Computed values

PBE0-D3(BJ)//ωB97X-D3(BJ) run on gaseous MoCl6, name: molybdenum hexachloride (remark: not checked against measurements) finished: vertical ionization energy = 10.74 eV, adiabatic ionization energy (the cation is rearranged) = 9.10 eV, vertical electron affinity = 4.48 eV, adiabatic electron affinity = 4.72 eV, anion vertical detachment energy = 4.77 eV
CCSD(T)//ωB97X-D3(BJ) run on gaseous CrCp, name: (cyclopentadienyl)chromium finished: vertical ionization energy = 6.42 eV, adiabatic ionization energy = 6.22 eV
B2GP-PLYP-D3(BJ)//ωB97X-D3(BJ) run on gaseous Si(NMe2)2(OiPr), name: bis(dimethylamido)(isopropoxo)silicon (remark: not checked against measurements) finished: vertical ionization energy = 6.60 eV, adiabatic ionization energy = 5.08 eV, vertical electron affinity = 0.23 eV, adiabatic electron affinity = 1.06 eV, anion vertical detachment energy = 1.75 eV
ωB97M-V//ωB97X-D3(BJ) run on gaseous Sn(SiMe3)Cl3, name: trichloro(trimethylsilyl)tin (remark: not checked against measurements) finished: vertical ionization energy = 9.81 eV, adiabatic ionization energy = 9.05 eV, adiabatic electron affinity = 1.56 eV, anion vertical detachment energy = 3.19 eV
PBE0-D3(BJ)//ωB97X-D3(BJ) run on gaseous TaF3, name: tantalum trifluoride (remark: not checked against measurements) finished: vertical ionization energy = 8.23 eV, adiabatic ionization energy = 8.10 eV, vertical electron affinity = 0.49 eV, adiabatic electron affinity = 0.75 eV, anion vertical detachment energy = 1.28 eV
ωB97M-V//ωB97X-D3(BJ) run on gaseous Fe(CO)4(SMe2), name: tetracarbonyl(dimethyl sulfide)iron (remark: not checked against measurements; the double hybrid and the other functionals disagree) finished: vertical ionization energy = 7.33 eV, adiabatic ionization energy = 6.46 eV, adiabatic electron affinity (the anion is in loosely held pieces) = 1.14 eV
PBE0-D3(BJ)//ωB97X-D3(BJ) run on gaseous BH2Et, name: ethylborane finished: vertical ionization energy = 11.08 eV, adiabatic ionization energy = 9.94 eV
B2GP-PLYP-D3(BJ)//ωB97X-D3(BJ) run on gaseous SeMeCl, name: chloro(methyl)selenium (remark: not checked against measurements) finished: vertical ionization energy = 8.82 eV, adiabatic ionization energy = 8.74 eV, adiabatic electron affinity = 1.44 eV
ωB97M-V//ωB97X-D3(BJ) run on gaseous TeO2, name: tellurium dioxide (remark: not checked against measurements) finished: vertical ionization energy = 11.02 eV, adiabatic ionization energy = 10.71 eV, vertical electron affinity = 2.12 eV, anion vertical detachment energy = 2.41 eV
CCSD(T)//ωB97X-D3(BJ) run on gaseous Ir(CO)(N2), name: carbonyl(dinitrogen)iridium (remark: not checked against measurements) finished: vertical ionization energy = 8.40 eV, adiabatic ionization energy = 8.36 eV
PBE0-D3(BJ)//ωB97X-D3(BJ) run on gaseous HfCl4(NMe3), name: tetrachloro(trimethylamine)hafnium (remark: not checked against measurements) finished: vertical ionization energy = 10.25 eV, adiabatic ionization energy (the cation is in loosely held pieces) = 8.28 eV, vertical electron affinity = 0.29 eV, adiabatic electron affinity = 0.62 eV, anion vertical detachment energy = 1.40 eV
CCSD(T)//ωB97X-D3(BJ) run on gaseous HfHCl2, name: dichlorohydridohafnium (remark: not checked against measurements) finished: vertical ionization energy = 7.95 eV, adiabatic ionization energy = 7.58 eV, vertical electron affinity = 1.13 eV, adiabatic electron affinity = 1.19 eV, anion vertical detachment energy = 1.27 eV